Computed values

1. orthorhombic In11Sr3 (Immm, orthorhombic): r2SCAN+rVV10 E_form -0.43 eV/atom
2. K2NiF4-type ZrBa2O4: r2SCAN+rVV10 E_surf of the energetically most favourable (001) termination 0.742 J/m2
3. tetragonal RhMn2Ti3 (P4/mmm, tetragonal), (100) slab: DFT-r2SCAN surface energy γ 2.14 J/m2
4. tetragonal InAuBa2O4 (P4/mmm, tetragonal): r2SCAN+rVV10 bulk elastic modulus 98 GPa